Within r2SCAN+rVV10, CO adsorbed at the bare (001) facet of anatase-phase TiO₂ (molecular adsorption, coverage 0.78 nm⁻²) (remark: the real surface's reconstruction is left out; the surface is metastable, as it has a lower form; a bond of the surface opens) is found to have a minimum C-Ti distance between adsorbate C and surface Ti of 2.08 Å, a minimum O-Ti distance between adsorbate O and surface Ti of 2.02 Å, a minimum C-O distance between adsorbate C and surface O of 1.28 Å and a largest Δd(C-O) on adsorption of 0.142 Å.